lithium chloride, (10-10) film, about 14 Å thick, with F for the outermost Cl / GGA-PBE / ionisation energy: 7.06 eV
sodium hexafluorophosphate (R-3), neutral vacant Na site (VNa), 32-atom cell / GGA-PBEsol / average outward relaxation of the first-neighbor shell around the defect: 0.063 Å / displacement d_max of the most displaced host atom: 0.081 Å
GaTaO4 (I41/amd), (110) surface, 4.5 Å film / optB88-vdW / electron affinity (EA): 5.66 eV
AuGaGeTe2Se2 (C2) / GGA-PBE / D_calc: 6.151 g/cm³ / mean nearest-neighbor separation: 2.543 Å / lattice parameter a: 8.315 Å / unit-cell parameter b: 11.30 Å / lattice constant c: 5.907 Å / conventional unit cell angle β: 132.9 degrees
InGa3Al2P6 (Pmm2), neutral P vacancy (site 3 of 4), 24-atom cell / GGA-PBEsol (remark: doubtful: the moment doesn't fit the electron count, so bands are partly filled on this k-mesh) / total magnetization of the cell: 0.570 μB / largest on-site spin moment: 0.063 μB
Zr4PtZn, (100) film, about 11 Å thick ({001} on the underlying tetragonal axes), with Ta for the outermost Zr / GGA-PBEsol / mean nearest-neighbor separation: 2.732 Å / thickness d from the bottommost to the topmost atom: 9.090 Å / nearest-neighbor distance between a substituted site and the rest of the film: 2.681 Å
Mo3SeS5 (Cm) / HSE06@PBE / calculated smallest direct gap: 1.514 eV
Cd6SSe5 (R3), neutral S-on-Se antisite (SSe) (site 2 of 3), 24-atom cell, from the pure elements / r²SCAN / defect formation enthalpy ΔH_f: -0.08 eV
IrCuAl2 (Cmme), (110) face, 10.8 Å film / r²SCAN / surface energy σ: 1.76 J/m^2
Sn4As3P (Pm-3m), Se substituting for P, 1 in 4 / GGA-PBE / DOS within ~0.4 eV of E_F: 0.374 states/eV per atom
Cd2SSe (P-4m2), neutral vacant Se site (VSe), 32-atom cell, from the pure elements / GGA-PBEsol / defect formation enthalpy ΔH_f: 2.79 eV
vysotskite (palladium monosulfide) (P4_2/m), neutral vacant Pd site (VPd) (site 1 of 3), 32-atom cell, Pd-rich / GGA-PBEsol (remark: doubtful: it includes the strain energy of another functional's geometry) / defect formation enthalpy ΔH_f: 2.48 eV
BiSbSeTe2 (Pm), sheet, 1 layer / r2SCAN+D3(BJ) / formation energy from the elements: -0.19 eV atom⁻¹
AgCuS (Cmcm), Co substituting for Cu, under +1.5% of biaxial strain in the (001) plane, 1 in 8 / GGA-PBE / total magnetization of the cell: 1.998 μB / largest on-site spin moment: 1.694 μB
TiMoS2Se2 (P3m1), neutral S vacancy (next to 3 Ti), 24-atom cell / DFT-LDA / DOS within ~0.4 eV of E_F: 0.271 states/eV per atom
SnPb2SeTe2 (P-3m1), (11-20) face, 4.4 Å film / MACE-MPA-0 (machine-learned potential) / surface energy σ: 0.14 J/m^2